Calculated properties

| compound | symmetry | functional | unit cell dimension a [angstrom] | c [angstrom] | ρ_calc [g/cm3] | average distance from each atom to its closest neighbor [angstrom] | shortest Mo–neighbor distance in the first coordination shell [angstrom] | longest Mo–neighbour distance in the first coordination sphere [angstrom] |
|---|---|---|---|---|---|---|---|---|
| Sr3TiMoO7 | I4mm, No. 107 | DFT-PBEsol | 3.896 | 20.53 | 5.527 | 2.106 | 1.948 | 2.064 |